DFT results

We ran ωB97M-V/SMD//B3LYP-D4 on SiH(GeH3)F-H + HF (Si-H cleavage in water, SiGe cluster model) (3 additional explicit water molecules, 1 M etchant, associative mechanism) (remark: this method missed its lab check) and found that its relative Gibbs energy of the pre-reactive complex (25 °C, separated reactants as zero) is 28.0 kJ/mol, its first transition-state free energy referenced to the reactants at infinite separation (silicon–fluorine bond formation, 25 °C) is 32.4 kJ/mol, its ΔG(separated reactants → intermediate adduct) at 25 °C is 25.0 kJ/mol, its ΔG(separated reactants → TS2) for Si–H bond cleavage with transfer of H at 25 °C is 63.3 kJ/mol and its Gibbs free energy of the product complex relative to the separated reactants at 25 °C is -69.5 kJ/mol. We ran LC-ωPBE-D3(BJ)/SMD//B3LYP-D4 on the aqueous cleavage of the Si-N bond of Si(NH2)2(OH)-NH2 (a cluster model of silicon nitride) by HF with H3O⁺ (3 further explicit waters, etchant at 1 mol/L, its parts already together, associative path) (remark: this method missed its lab check) and found that its relative Gibbs energy of the pre-reactive complex (25 °C, separated reactants as zero) is -37.5 kJ/mol, its first transition-state free energy referenced to the reactants at infinite separation (silicon–fluorine bond formation, 25 °C) is -23.6 kJ/mol, its ΔG(separated reactants → intermediate adduct) at 25 °C is -124.7 kJ/mol, its G_rel(TS2) at 25 °C (Si–N bond rupture, isolated reactants = 0) is -71.4 kJ/mol and its Gibbs free energy of the product complex relative to the separated reactants at 25 °C is -183.5 kJ/mol. When water-induced Ge–O bond scission in aqueous Ge(OH)3-OGe(OH)3 (a molecular model of GeO2) (extra explicit H2O: 3, medium: pure water, mechanism: associative) is calculated with ωB97M-V/SMD//B3LYP-D4 (remark: this method missed its lab check), the relative Gibbs energy of the pre-reactive complex (25 °C, separated reactants as zero) is 1.5 kJ/mol, the Gibbs energy change from the separated reactants to the first intermediate (adduct) at 25 °C is 28.8 kJ/mol, the G(INT2, adduct) − G(separated reactants) at 25 °C is 49.2 kJ/mol, the relative Gibbs energy of intermediate 3 (adduct, 25 °C, separated reactants = 0) is 27.2 kJ/mol, the G_rel of the 4th TS (Ge–O bond-breaking step, 25 °C, separated reactants as reference) is 32.2 kJ/mol and the Gibbs free energy of the product complex relative to the separated reactants at 25 °C is 11.5 kJ/mol. We ran r²SCAN-D4/SMD//B3LYP-D4 on the aqueous cleavage of the Si-O bond of SiF3-OB(OH)3⁻ (a cluster model of borosilicate glass) by OH⁻ (3 further explicit waters, etchant at 1 mol/L, associative path) (remark: this method missed its lab check; continuum solvation is poor at so high a charge) and found that its relative Gibbs energy of the pre-reactive complex (25 °C, separated reactants as zero) is 26.8 kJ/mol, its activation free energy ΔG‡ from the isolated reactants to TS1 at 25 °C (H transfer with formation of the Si-O bond) is 39.4 kJ/mol, its Gibbs energy change from the separated reactants to the first intermediate (adduct) at 25 °C is -42.7 kJ/mol, its Gibbs free energy of TS2 (Si–O bond formation) relative to the separated reactants at 25 °C is 3.3 kJ/mol, its G(INT2, adduct) − G(separated reactants) at 25 °C is -5.5 kJ/mol and its ΔG(separated reactants → TS3) at 25 °C with 2 H transfers in TS3 is 10.3 kJ/mol. We ran ωB97M-V/C-PCM//B3LYP-D4 on the aqueous cleavage of the Si-O bond of Si(SiH3)3-OH (a cluster model of silicon) by F⁻ (3 additional explicit water molecules, 1 M etchant, associative mechanism) (remark: this method missed its lab check) and found that its relative Gibbs energy of the pre-reactive complex (25 °C, separated reactants as zero) is 19.4 kJ/mol, its first transition-state free energy referenced to the reactants at infinite separation (silicon–fluorine bond formation, 25 °C) is 39.5 kJ/mol, its ΔG(separated reactants → intermediate adduct) at 25 °C is 31.7 kJ/mol, its relative Gibbs energy of TS2 at 25 °C (Si-O cleavage and 2 H transfers, separated reactants set to zero) is 76.1 kJ/mol and its Gibbs free energy of the product complex relative to the separated reactants at 25 °C is 31.9 kJ/mol. When the aqueous cleavage of the Si-O bond of Si(CH2SiH3)(OH)2-OSiH3 (a cluster model of a low-k film or a silane's monolayer) by acid hydrolysis with H3O⁺ (3 further explicit waters, etchant at 1 mol/L, associative path) is calculated with PBE0-D3(BJ)/SMD//B3LYP-D4 (remark: this method missed its lab check; probably too high, as the hydronium must stay beside the bond), the relative Gibbs energy of the pre-reactive complex (25 °C, separated reactants as zero) is 26.2 kJ/mol, the activation free energy ΔG‡ from the isolated reactants to TS1 at 25 °C (H transfer with formation of the Si-O bond) is 100.2 kJ/mol, the ΔG(separated reactants → intermediate adduct) at 25 °C is 84.1 kJ/mol, the Gibbs free energy of TS2 (Si–O bond cleavage with H transfer) relative to the separated reactants at 25 °C is 90.0 kJ/mol and the Gibbs free energy of the product complex relative to the separated reactants at 25 °C is 44.0 kJ/mol. When the aqueous cleavage of the Si-O bond of Si(OH)3-OAl(OH)3⁻ (a cluster model of a silicate of Al) by HF with H3O⁺ (associative route in 1 M pre-associated etchant with 3 extra explicit solvent waters) is calculated with ωB97M-V/SMD//B3LYP-D4 (remark: this method missed its lab check; includes the metal's uptake of water; the metal may hold too few waters; forms with a further bridge, which can be much lower, were left out), the relative Gibbs energy of the pre-reactive complex (25 °C, separated reactants as zero) is -42.3 kJ/mol, the first transition-state free energy referenced to the reactants at infinite separation (silicon–fluorine bond formation, 25 °C) is 7.2 kJ/mol, the Gibbs energy change from the separated reactants to the first intermediate (adduct) at 25 °C is -2.4 kJ/mol, the G(INT2, adduct) − G(separated reactants) at 25 °C is -23.7 kJ/mol, the free energy of the H-transfer transition state TS3 relative to the isolated reactants at 25 °C is -0.3 kJ/mol and the relative Gibbs energy of intermediate 3 (adduct, 25 °C, separated reactants = 0) is -6.4 kJ/mol. When the aqueous oxidation of the Si-Si bond of Si(OH)-Si at a corner of a ten-atom cage cut from silicon and capped with H, as on a (111) face (a cluster model of silicon) by peracetic acid (3 further explicit waters, etchant at 1 mol/L, multistep oxidation) is calculated with PBE0-D3(BJ)/SMD//B3LYP-D4 (remark: this method missed its lab check), the relative Gibbs energy of the pre-reactive complex (25 °C, separated reactants as zero) is 12.3 kJ/mol, the free energy of activation from the separated reactants to the first transition state at 25 °C (Si–O bond formation with 2 hydrogen transfers) is 72.0 kJ/mol, the ΔG(separated reactants → intermediate adduct) at 25 °C is 73.8 kJ/mol, the relative free energy ΔG of transition state 2 (Si–O formation with rupture of Si–Si and O–O) at 25 °C with the separated reactants taken as zero is 81.4 kJ/mol and the Gibbs free energy of the product complex relative to the separated reactants at 25 °C is -462.2 kJ/mol. We ran DLPNO-CCSD(T)/CBS//B3LYP-D4 plus ωB97M-V/SMD solvation on the aqueous cleavage of the Ge-H bond of GeH(SiH3)(OH)-H (a cluster model of SiGe) by HF2⁻ (3 further explicit waters, etchant at 1 mol/L, associative path) (remark: this method missed its lab check) and found that its relative Gibbs energy of the pre-reactive complex (25 °C, separated reactants as zero) is 22.5 kJ/mol, its free energy of activation from the separated reactants to the first transition state at 25 °C (Ge–F bond formation with 2 hydrogen transfers) is 57.3 kJ/mol, its ΔG(separated reactants → intermediate adduct) at 25 °C is 42.7 kJ/mol, its ΔG(separated reactants → TS2) for Ge–H bond cleavage with transfer of H at 25 °C is 132.9 kJ/mol and its Gibbs free energy of the product complex relative to the separated reactants at 25 °C is 2.4 kJ/mol. When the Ta–N bond-breaking reaction of TaO(OH)2-NHTaO(OH)2 (a cluster representing an oxidized tantalum nitride surface) with F⁻ in water (3 extra explicit H2O, [etchant] = 1 M, incoming ligand coordinates to the metal first) is calculated with PBE0-D3(BJ)/SMD//B3LYP-D4 (remark: this method missed its lab check; includes the metal's uptake of water; the metal may hold too few waters; forms with a further bridge, which can be much lower, were left out), the relative Gibbs energy of the pre-reactive complex (25 °C, separated reactants as zero) is -65.3 kJ/mol, the activation free energy ΔG‡ from the isolated reactants to TS1 at 25 °C (H transfer with formation of the Ta-F bond) is -50.7 kJ/mol, the ΔG of the intermediate vs. separated reactants (bond intact, new ligand other than H2O on the metal, 25 °C) is -124.7 kJ/mol, the G_rel(TS2) at 25 °C (Ta–N bond rupture, isolated reactants = 0) is -82.9 kJ/mol and the Gibbs free energy of the product complex relative to the separated reactants at 25 °C is -152.9 kJ/mol. When Si–H bond oxidation in Si(OH)2F-H by aqueous HO2⁻ (with 3 extra water molecules treated explicitly, 1 mol L⁻¹ etchant, oxidation via a multistep mechanism) is calculated with r²SCAN-D4/SMD//B3LYP-D4 (remark: this method missed its lab check), the relative Gibbs energy of the pre-reactive complex (25 °C, separated reactants as zero) is -29.9 kJ/mol, the first transition-state free energy referenced to the reactants at infinite separation (silicon–oxygen bond formation, 25 °C) is 1.9 kJ/mol, the ΔG(separated reactants → intermediate adduct) at 25 °C is -28.3 kJ/mol, the Gibbs free energy of TS2 (H–O bond formation, Si–H and O–O bond cleavage) relative to the separated reactants at 25 °C is -5.0 kJ/mol and the Gibbs free energy of the product complex relative to the separated reactants at 25 °C is -467.7 kJ/mol. We ran ωB97M-V/SMD//B3LYP-D4 on Al–N bond cleavage in Al(OH)2(H2O)-NHAl(OH)2(H2O) (a cluster model of AlN) by HBr in aqueous solution (3 additional explicit water molecules, 1 M preassociated etchant, direct pathway without adduct formation) (remark: this method missed its lab check; includes the metal's uptake of water; the metal may hold too few waters; forms with a further bridge, which can be much lower, were left out) and found that its relative Gibbs energy of the pre-reactive complex (25 °C, separated reactants as zero) is -36.5 kJ/mol, its activation free energy with respect to the isolated reactants at 25 °C (Al–Br formation with Al–N scission) is 31.4 kJ/mol and its Gibbs free energy of the product complex relative to the separated reactants at 25 °C is -58.4 kJ/mol. We ran PBE0-D3(BJ)/SMD//B3LYP-D4 on the aqueous cleavage of the Si-F bond of Si(OSiH3)(OH)2-F (a cluster model of fluorinated SiO2) by OH⁻ (3 additional explicit water molecules, 1 M etchant, associative mechanism) (remark: this method missed its lab check) and found that its relative Gibbs energy of the pre-reactive complex (25 °C, separated reactants as zero) is -27.1 kJ/mol, its free energy of activation from the separated reactants to the first transition state at 25 °C (Si–O bond formation with 2 hydrogen transfers) is 26.6 kJ/mol, its ΔG(separated reactants → intermediate adduct) at 25 °C is -19.5 kJ/mol, its G_rel(TS2) at 25 °C (Si–F bond rupture, isolated reactants = 0) is -9.2 kJ/mol and its Gibbs free energy of the product complex relative to the separated reactants at 25 °C is -44.3 kJ/mol. We ran DLPNO-CCSD(T)/CBS//B3LYP-D4 plus ωB97M-V/SMD solvation on the aqueous cleavage of the Si-Si bond of Si(NH2)3-SiH3 (a cluster model of silicon-rich nitride) by HF (3 additional explicit water molecules, 1 M etchant, associative mechanism) (remark: this method missed its lab check) and found that its relative Gibbs energy of the pre-reactive complex (25 °C, separated reactants as zero) is 9.7 kJ/mol, its first transition-state free energy referenced to the reactants at infinite separation (silicon–oxygen bond formation, 25 °C) is 29.5 kJ/mol, its Gibbs energy change from the separated reactants to the first intermediate (adduct) at 25 °C is 4.5 kJ/mol, its ΔG(TS2, 2 H transfers) vs. separated reactants at 25 °C is 26.0 kJ/mol, its G(INT2, adduct) − G(separated reactants) at 25 °C is -4.9 kJ/mol and its ΔG(separated reactants → TS3) at 25 °C with 2 H transfers in TS3 is 13.1 kJ/mol. When the oxidation of the Ge–Si bond in Ge(SiH3)(OH)2-SiH3 (a cluster model of SiGe) by aqueous H2O2 in the presence of H3O⁺ (stepwise oxidation mechanism, with 3 additional explicit waters, etchant as a preformed complex at 1 M) is calculated with ωB97M-V/C-PCM//B3LYP-D4 (remark: this method missed its lab check), the relative Gibbs energy of the pre-reactive complex (25 °C, separated reactants as zero) is -1.9 kJ/mol, the Gibbs free energy change from the isolated reactants to the first intermediate, in which the bond remains intact, at 25 °C is 66.9 kJ/mol, the G_rel(TS2) at 25 °C (Ge–Si bond rupture, isolated reactants = 0) is 77.6 kJ/mol, the ΔG of IM2 relative to isolated reactants at 25 °C (bond broken, vacated site empty) is -12.9 kJ/mol, the Gibbs energy of the third transition state relative to the separated reactants (Ge-O forms, O-O breaks and 2 H transfers, 25 °C) is 42.9 kJ/mol and the Gibbs free energy of the product complex relative to the separated reactants at 25 °C is -462.0 kJ/mol. We ran ωB97M-V/C-PCM//B3LYP-D4 on acid-mediated hydrolysis of the boron–fluorine bond of the [BF3–F]⁻ ion by H3O⁺ in aqueous medium (reactants plus 3 explicit H2O, etchant conc. 1 M, direct non-adduct route) (remark: this method missed its lab check) and found that its relative Gibbs energy of the pre-reactive complex (25 °C, separated reactants as zero) is 23.9 kJ/mol, its ΔG‡ relative to separated reactants (B–O forming, B–F breaking, 2 H transfers, 25 °C) is 107.2 kJ/mol and its Gibbs free energy of the product complex relative to the separated reactants at 25 °C is 46.6 kJ/mol. We ran ωB97M-V/C-PCM//B3LYP-D4 on the aqueous cleavage of the Si-O bond of Si(OH)3-OSiH3 (a cluster model of SiO2) by water (helped by NH4⁺) (3 additional explicit water molecules, 1 M etchant, associative mechanism) (remark: this method missed its lab check) and found that its relative Gibbs energy of the pre-reactive complex (25 °C, separated reactants as zero) is 17.4 kJ/mol, its Gibbs energy change from the separated reactants to the first intermediate (adduct) at 25 °C is 97.0 kJ/mol, its G(INT2, adduct) − G(separated reactants) at 25 °C is 82.9 kJ/mol and its Gibbs free energy of the product complex relative to the separated reactants at 25 °C is 35.9 kJ/mol. We ran ωB97M-V/SMD//B3LYP-D4 on Si–Cl cleavage of SiCl3-Cl by F⁻ (in water) (3 additional explicit water molecules, 1 M etchant, associative mechanism) (remark: this method missed its lab check) and found that its relative Gibbs energy of the pre-reactive complex (25 °C, separated reactants as zero) is 39.5 kJ/mol, its ΔG(separated reactants → intermediate adduct) at 25 °C is -35.4 kJ/mol, its G_rel(TS2) at 25 °C (Si–Cl bond rupture, isolated reactants = 0) is -21.8 kJ/mol and its Gibbs free energy of the product complex relative to the separated reactants at 25 °C is -68.4 kJ/mol. We ran LC-ωPBE-D3(BJ)/SMD//B3LYP-D4 on the aqueous cleavage of the Si-O bond of Si(OSi(OH)3)2F-OSi(OH)3 (a cluster model of SiO2) by HF2⁻ (3 additional explicit water molecules, 1 M etchant, associative mechanism) (remark: this method missed its lab check) and found that its relative Gibbs energy of the pre-reactive complex (25 °C, separated reactants as zero) is -9.0 kJ/mol, its activation free energy ΔG‡ from the isolated reactants to TS1 at 25 °C (H transfer with formation of the Si-F bond) is 43.1 kJ/mol, its Gibbs energy change from the separated reactants to the first intermediate (adduct) at 25 °C is 20.1 kJ/mol, its relative Gibbs energy of TS2 (hydrogen transfer, 25 °C, separated reactants as zero) is 28.6 kJ/mol, its G(INT2, adduct) − G(separated reactants) at 25 °C is 25.9 kJ/mol and its TS3 free energy vs. free reactants (Si-O bond rupture, 25 °C) is 41.0 kJ/mol. We ran r²SCAN-D4/SMD//B3LYP-D4 on the GeF3-SnH3 + CH3C(O)OOH reaction in water (Ge-Sn bond oxidation, cluster model of GeSn) (with 3 extra water molecules treated explicitly, 1 mol L⁻¹ etchant, oxidation via a multistep mechanism) (remark: this method missed its lab check) and found that its relative Gibbs energy of the pre-reactive complex (25 °C, separated reactants as zero) is 24.0 kJ/mol, its Gibbs free energy change from the isolated reactants to the first intermediate, in which the bond remains intact, at 25 °C is 26.7 kJ/mol, its Gibbs energy of the second transition state relative to the separated reactants (Sn-O forms, Ge-Sn breaks and H transfer, 25 °C) is 68.1 kJ/mol, its ΔG of IM2 relative to isolated reactants at 25 °C (bond broken, vacated site empty) is 24.6 kJ/mol, its free energy of the H-transfer transition state TS3 relative to the isolated reactants at 25 °C is 58.8 kJ/mol and its Gibbs energy of the third intermediate relative to the separated reactants (with the bond broken and nothing in its place, 25 °C) is 24.2 kJ/mol. We ran ωB97M-V/SMD//B3LYP-D4 on Ti-N scission by H3PO4 at an oxidized Ti nitride surface (aqueous, cluster model Ti(OH)3-NHTi(OH)3) (3 extra explicit H2O, [etchant] = 1 M, incoming ligand coordinates to the metal first) (remark: this method missed its lab check; includes the metal's uptake of water; the metal may hold too few waters; forms with a further bridge, which can be much lower, were left out) and found that its relative Gibbs energy of the pre-reactive complex (25 °C, separated reactants as zero) is -15.9 kJ/mol, its first transition-state free energy referenced to the reactants at infinite separation (titanium–oxygen bond formation, 25 °C) is -4.9 kJ/mol, its ΔG of the intermediate vs. separated reactants (bond intact, new ligand other than H2O on the metal, 25 °C) is -64.5 kJ/mol, its G_rel(TS2) at 25 °C (Ti–N bond rupture, isolated reactants = 0) is -22.7 kJ/mol and its Gibbs free energy of the product complex relative to the separated reactants at 25 °C is -76.5 kJ/mol. We ran PBE0-D3(BJ)/SMD//B3LYP-D4 on the aqueous cleavage of the Si-Si bond of SiH2-Si on an edge of a ten-atom cage cut from silicon and capped with H, as on a (100) face (a cluster model of silicon) by OH⁻ (3 further explicit waters, etchant at 1 mol/L, associative path) (remark: this method missed its lab check) and found that its relative Gibbs energy of the pre-reactive complex (25 °C, separated reactants as zero) is 29.0 kJ/mol, its first transition-state free energy referenced to the reactants at infinite separation (silicon–oxygen bond formation, 25 °C) is 57.7 kJ/mol, its Gibbs energy change from the separated reactants to the first intermediate (adduct) at 25 °C is 29.5 kJ/mol, its Gibbs free energy of TS2 (Si–Si bond cleavage) relative to the separated reactants at 25 °C is 51.4 kJ/mol, its G_rel of intermediate 2 after bond scission and attachment of a new group to the center (25 °C, reference: separated reactants) is 26.6 kJ/mol and its free energy of the H-transfer transition state TS3 relative to the isolated reactants at 25 °C is 34.9 kJ/mol. When the aqueous cleavage of the Hf-O bond of HfF3-OSi(OH)3 (a cluster model of a silicate of Hf) by HCl (3 further explicit waters, etchant at 1 mol/L, its parts already together, a path on which the metal first binds the new group) is calculated with ωB97M-V/SMD//B3LYP-D4 (remark: this method missed its lab check; includes the metal's uptake of water; the metal may hold too few waters; forms with a further bridge, which can be much lower, were left out), the relative Gibbs energy of the pre-reactive complex (25 °C, separated reactants as zero) is -63.1 kJ/mol, the first transition-state free energy referenced to the reactants at infinite separation (hafnium–chlorine bond formation, 25 °C) is -39.0 kJ/mol, the ΔG of the intermediate vs. separated reactants (bond intact, new ligand other than H2O on the metal, 25 °C) is -75.1 kJ/mol, the G_rel(TS2) at 25 °C (Hf–O bond rupture, isolated reactants = 0) is -57.6 kJ/mol and the Gibbs free energy of the product complex relative to the separated reactants at 25 °C is -76.1 kJ/mol. We ran ωB97M-V/C-PCM//B3LYP-D4 on the aqueous cleavage of the Si-O bond of Si(OSiH3)3-OH (a cluster model of SiO2) by OH⁻ (3 further explicit waters, etchant at 1 mol/L, associative path) (remark: this method missed its lab check) and found that its relative Gibbs energy of the pre-reactive complex (25 °C, separated reactants as zero) is -21.8 kJ/mol, its free energy of activation from the separated reactants to the first transition state at 25 °C (Si–O bond formation with 2 hydrogen transfers) is 41.1 kJ/mol, its ΔG(separated reactants → intermediate adduct) at 25 °C is -7.7 kJ/mol, its relative Gibbs energy of TS2 at 25 °C (Si-O cleavage and 2 H transfers, separated reactants set to zero) is 39.0 kJ/mol and its Gibbs free energy of the product complex relative to the separated reactants at 25 °C is -24.0 kJ/mol. We ran ωB97M-V/SMD//B3LYP-D4 on the aqueous cleavage of the Zn-O bond of Zn(OH)(H2O)2-OGa(OH)2(H2O) (a cluster model of an oxide of In, Ga, Zn or Sn, such as IGZO or ITO) by HCl (3 further explicit waters, etchant at 1 mol/L, its parts already together, a path on which the metal first binds the new group) (remark: this method missed its lab check; includes the metal's uptake of water; the metal may hold too few waters; forms with a further bridge, which can be much lower, were left out) and found that its relative Gibbs energy of the pre-reactive complex (25 °C, separated reactants as zero) is -66.9 kJ/mol, its first transition-state free energy referenced to the reactants at infinite separation (zinc–chlorine bond formation, 25 °C) is -50.4 kJ/mol, its ΔG of the intermediate vs. separated reactants (bond intact, new ligand other than H2O on the metal, 25 °C) is -81.1 kJ/mol, its G_rel(TS2) at 25 °C (Zn–O bond rupture, isolated reactants = 0) is -62.3 kJ/mol and its Gibbs free energy of the product complex relative to the separated reactants at 25 °C is -75.8 kJ/mol. We ran DLPNO-CCSD(T)/CBS//B3LYP-D4 plus ωB97M-V/SMD solvation on the aqueous oxidation of the Si-Si bond of SiH2(SiH3)-SiH3 (a cluster model of silicon) by H2O2 with F⁻ (stepwise oxidation mechanism, with 3 additional explicit waters, etchant as a preformed complex at 1 M) (remark: this method missed its lab check) and found that its relative Gibbs energy of the pre-reactive complex (25 °C, separated reactants as zero) is 25.5 kJ/mol, its free energy of activation from the separated reactants to the first transition state at 25 °C (Si–O bond formation with 2 hydrogen transfers) is 86.0 kJ/mol, its ΔG(INT) vs. separated reactants (bond intact, 25 °C) is 81.1 kJ/mol, its free energy of the second transition state (formation of the Si-O bond, cleavage of the Si-Si and O-O bonds and 4 hydrogen transfers) with respect to the isolated reactants at 25 °C is 98.2 kJ/mol and its Gibbs free energy of the product complex relative to the separated reactants at 25 °C is -480.8 kJ/mol. When Al–N bond cleavage in Al(OH)2(H2O)-NHAl(OH)2(H2O) (AlN cluster model) by acetic acid in aqueous solution (3 extra explicit H2O, [etchant] = 1 M, incoming ligand coordinates to the metal first) is calculated with ωB97M-V/C-PCM//B3LYP-D4 (remark: this method missed its lab check; includes the metal's uptake of water; the metal may hold too few waters; forms with a further bridge, which can be much lower, were left out), the relative Gibbs energy of the pre-reactive complex (25 °C, separated reactants as zero) is -3.4 kJ/mol, the first transition-state free energy referenced to the reactants at infinite separation (aluminum–oxygen bond formation, 25 °C) is 16.7 kJ/mol, the ΔG of the intermediate vs. separated reactants (bond intact, new ligand other than H2O on the metal, 25 °C) is -25.5 kJ/mol, the Gibbs free energy of TS2 (Al–N bond cleavage with H transfer) relative to the separated reactants at 25 °C is 22.6 kJ/mol and the Gibbs free energy of the product complex relative to the separated reactants at 25 °C is -46.8 kJ/mol. We ran ωB97M-V/SMD//B3LYP-D4 on Si-C bond scission in Si(OH)3-CH3 (low-k SiCOH cluster model) by aqueous OH⁻ in the presence of N(CH3)4⁺ (associative route in 1 M pre-associated etchant with 3 extra explicit solvent waters) (remark: this method missed its lab check) and found that its relative Gibbs energy of the pre-reactive complex (25 °C, separated reactants as zero) is -9.0 kJ/mol, its first transition-state free energy referenced to the reactants at infinite separation (silicon–oxygen bond formation, 25 °C) is 46.7 kJ/mol, its ΔG(separated reactants → intermediate adduct) at 25 °C is 26.1 kJ/mol, its Gibbs free energy of TS2 (Si–C bond cleavage with H transfer) relative to the separated reactants at 25 °C is 116.2 kJ/mol and its Gibbs free energy of the product complex relative to the separated reactants at 25 °C is -101.8 kJ/mol. When the aqueous cleavage of the Si-N bond of Si(OSiH3)3-NHSiH3 (a cluster model of silicon oxynitride) by H3PO4 (3 further explicit waters, etchant at 1 mol/L, associative path) is calculated with LC-ωPBE-D3(BJ)/SMD//B3LYP-D4 (remark: this method missed its lab check), the relative Gibbs energy of the pre-reactive complex (25 °C, separated reactants as zero) is 26.6 kJ/mol, the first transition-state free energy referenced to the reactants at infinite separation (silicon–oxygen bond formation, 25 °C) is 52.5 kJ/mol, the ΔG(separated reactants → intermediate adduct) at 25 °C is 10.3 kJ/mol, the G_rel(TS2) at 25 °C (Si–N bond rupture, isolated reactants = 0) is 19.4 kJ/mol and the Gibbs free energy of the product complex relative to the separated reactants at 25 °C is -20.5 kJ/mol. When the SiF3-NHSiH3 + H3PO4 reaction in water (Si–N bond breaking, silicon nitride cluster model) (3 additional explicit water molecules, 1 M etchant, associative mechanism) is calculated with DLPNO-CCSD(T)/CBS//B3LYP-D4 plus ωB97M-V/SMD solvation (remark: this method missed its lab check), the relative Gibbs energy of the pre-reactive complex (25 °C, separated reactants as zero) is 32.8 kJ/mol, the first transition-state free energy referenced to the reactants at infinite separation (silicon–oxygen bond formation, 25 °C) is 39.4 kJ/mol, the Gibbs energy change from the separated reactants to the first intermediate (adduct) at 25 °C is 27.8 kJ/mol, the relative Gibbs energy of TS2 (hydrogen transfer, 25 °C, separated reactants as zero) is 36.1 kJ/mol, the G(INT2, adduct) − G(separated reactants) at 25 °C is -4.2 kJ/mol and the free energy of the Si–O bond-forming transition state TS3 relative to the isolated reactants at 25 °C is 16.8 kJ/mol. We ran ωB97M-V/SMD//B3LYP-D4 on the aqueous cleavage of the Al-O bond of Al(OH)2(H2O)-OSi(OH)3 (a cluster model of a silicate of Al) by water (helped by NH3) (3 extra explicit H2O, [etchant] = 1 M, hydrolysis pathway) (remark: this method missed its lab check; includes the metal's uptake of water; the metal may hold too few waters; forms with a further bridge, which can be much lower, were left out) and found that its relative Gibbs energy of the pre-reactive complex (25 °C, separated reactants as zero) is -40.2 kJ/mol, its free energy change from the separate reactants to the Al-O bond-breaking transition state at 25 °C is 41.8 kJ/mol and its Gibbs free energy of the product complex relative to the separated reactants at 25 °C is -23.9 kJ/mol. When the aqueous oxidation of the Si-H bond of SiH2F-H by peracetic acid (3 further explicit waters, etchant at 1 mol/L, multistep oxidation) is calculated with PBE0-D3(BJ)/SMD//B3LYP-D4 (remark: this method missed its lab check), the relative Gibbs energy of the pre-reactive complex (25 °C, separated reactants as zero) is 21.3 kJ/mol, the activation free energy ΔG‡ from the isolated reactants to TS1 at 25 °C (H transfer with formation of the Si-O bond) is 34.5 kJ/mol, the ΔG(separated reactants → intermediate adduct) at 25 °C is 31.9 kJ/mol, the ΔG(25 °C) for separated reactants → TS2 (Si–H and O–O cleavage with H–O formation and H transfer) is 71.5 kJ/mol and the Gibbs free energy of the product complex relative to the separated reactants at 25 °C is -424.9 kJ/mol.